Computed values

[r2SCAN+U] Np2RbF8 in C2/m: modulus of the Np atomic spin moment with SO coupling = 2.93 μ_B
[r2SCAN meta-GGA] Zr2Mn3Ir in R-3m: modulus of the Zr atomic spin moment with SO coupling = 0.28 μ_B, modulus of the Mn atomic spin moment with SO coupling = 3.19 μ_B, total spin moment M_spin with spin–orbit coupling (SOC) = 2.47 μB per formula unit
[r2SCAN meta-GGA] PuSrCs2O4 in P2/m: modulus of the Pu atomic spin moment with SO coupling = 3.37 μ_B
[r2SCAN meta-GGA] MoCr4Pt in F-43m: modulus of the Cr atomic spin moment with SO coupling = 0.79 μ_B
[r2SCAN meta-GGA] LiSrEuPoO6 in Pc: modulus of the Eu atomic spin moment with SO coupling = 5.94 μ_B, total spin moment M_spin with spin–orbit coupling (SOC) = 5.97 μB per formula unit
[r2SCAN meta-GGA] GaCoPu in P-62m: modulus of the Pu atomic spin moment with SO coupling = 4.38 μ_B, total spin moment M_spin with spin–orbit coupling (SOC) = 4.07 μB per formula unit
[r2SCAN meta-GGA] RuPt6Zn in P4/mmm: modulus of the Ru atomic spin moment with SO coupling = 1.75 μ_B, modulus of the Pt atomic spin moment with SO coupling = 0.24 μ_B, total spin moment M_spin with spin–orbit coupling (SOC) = 3.11 μB per formula unit
[r2SCAN+rVV10] Os2OBr8 in C2/m: modulus of the Os atomic spin moment with SO coupling = 0.75 μ_B
[r2SCAN meta-GGA] Pt9NiMn2 in P4/mmm: modulus of the Mn atomic spin moment with SO coupling = 4.05 μ_B, modulus of the Ni atomic spin moment with SO coupling = 0.90 μ_B, modulus of the Pt atomic spin moment with SO coupling = 0.17 μ_B, total spin moment M_spin with spin–orbit coupling (SOC) = 10.38 μB per formula unit
[r2SCAN meta-GGA] NpPS4 in I4_1/acd: modulus of the Np atomic spin moment with SO coupling = 3.61 μ_B
[r2SCAN+U] PuPoO4 in I4_1/amd: modulus of the Pu atomic spin moment with SO coupling = 3.49 μ_B, total spin moment M_spin with spin–orbit coupling (SOC) = 3.85 μB per formula unit
[r2SCAN+U] SnVP2O8 in P2_1/m: modulus of the V atomic spin moment with SO coupling = 2.23 μ_B
[r2SCAN meta-GGA] Gd3ReO8 in P21/c: modulus of the Gd atomic spin moment with SO coupling = 6.82 μ_B
[r2SCAN+U] PuU3Cs2O12 in R-3m: modulus of the Pu atomic spin moment with SO coupling = 3.35 μ_B, total spin moment M_spin with spin–orbit coupling (SOC) = 3.82 μB per formula unit
[r2SCAN+rVV10] NpCeSr2S6 in P2_1/c: modulus of the Np atomic spin moment with SO coupling = 2.72 μ_B, total spin moment M_spin with spin–orbit coupling (SOC) = 2.86 μB per formula unit
[r2SCAN+rVV10] Gd4Sb3 in I-43d: modulus of the Gd atomic spin moment with SO coupling = 7.34 μ_B, total spin moment M_spin with spin–orbit coupling (SOC) = 30.88 μB per formula unit